[r2SCAN+rVV10] CsSb2F7 in C2/c: elastic shear modulus = 12 GPa, E-modulus = 31 GPa
[r²SCAN] antifluorite Rb2O in Fm-3m: elastic shear modulus = 11 GPa, E-modulus = 28 GPa